Computed values

Within LDA on r2SCAN+rVV10 geometries, an isolated HfO2(111) slab of 5 cation planes constructed from the rhombohedral R3 phase (orientation given for a 5.1 × 5.1 × 5.1 Å bulk cell, fluorine added as F⁻ to the positive face and substituted for oxygen on the negative face, 1 per face per 44 Å² cell) (remark: not checked against measurements; it may have no barrier to the lower form; only metastable) is found to have a surface energy γ (mean of both faces, relative to the crystal and free HF and H2O at 0 K) of 0.70 J/m^2, an energy with respect to the bulk monoclinic (P21/c) phase and isolated HF and H2O molecules at 0 K of 375.2 meV per cation and a vacuum-level shift on going from the negatively to the positively polarised face of 0.48 eV.

a T-phase (P42/nmc) ZrO2 (001) film with 6 layers of metal ions and vacuum on both sides (reference cell for hkl: 3.6 × 3.6 × 5.2 Å, adsorbate loading per face: 2 NH3 per 26 Å²) was studied in PBEsol on r2SCAN+rVV10 geometries (remark: not checked against measurements; it may have no barrier to the lower form; only metastable), where its surface energy γ (mean of both faces, relative to the crystal and free NH3 at 0 K) equals 0.35 J/m^2, its energy with respect to the bulk monoclinic (P21/c) phase and isolated NH3 at 0 K equals 173.3 meV per cation and its binding energy per adsorbed NH3 relative to the pristine film (negative for favorable binding) equals -0.808 eV.

a slab model of the antipolar orthorhombic Pbca Hf0.5Zr0.5O2 (211) surface (free-standing, 4 cation layers) (Miller indices referred to a 10.0 × 5.2 × 5.1 Å cell, alternating Hf and Zr planes, clean surface) was studied in r2SCAN on r2SCAN+rVV10 geometries (remark: not checked against measurements), where its surface energy γ (mean of both faces) equals 1.31 J/m^2, its total energy relative to the bulk m-phase (P21/c) equals 500.8 meV per cation, its energy of the parent bulk crystal relative to the bulk monoclinic (P21/c) phase equals 40.9 meV per cation and its absolute electrostatic potential energy difference between the vacuum regions on either side of the slab equals 0.03 eV.